Calculated properties

HISS run on O vacancy with added 2 H near the interface of HfO2/SiO2 on Si(001) (model 2), 0.0 Å beneath the top (001) surface of Si in contact with SiO2, interface 1 (remark: one site in one model; shallow levels aren't counted) finished: stable charge across the gap of Si = 0.00 e
HSE06 hybrid DFT run on Si dangling bond (backed by three O) after H addition, near the SiO2/Si(110) interface (model 2), depth in a-SiO2 = 3.5 Å, relative to interface 1 (remark: one site in one model; shallow levels aren't counted; a lower structure may be missing) finished: stable charge across the gap of Si = 0.00 e
r2SCAN meta-GGA run on substitutional In on the Si site with added H near the Si4O5N2/Si(001) interface, d_int = 3.4 Å (in Si, from interface #1) (remark: one site in one model; shallow levels aren't counted) finished: stable charge across the gap of Si = 0.00 e